Calculated properties

* clean 4H-SiC (11$\bar{2}$0), surface Si atom (bonded to 3 C, and to In of the adsorbate; level with the adsorbate-free surface's top heavy atom) beside reacted InMe3 (split into CH3In (on C and Si), CH3 (on Si) and CH3 (on C)), coverage 0.93 per nm²: r2SCAN+rVV10 (remark: other products may be lower) minimum Si–C bond length 1.82 angstrom, maximum bond distance r$_{max}$(Si–C) 1.91 angstrom, r(Si_surf–In_ads) 2.59 angstrom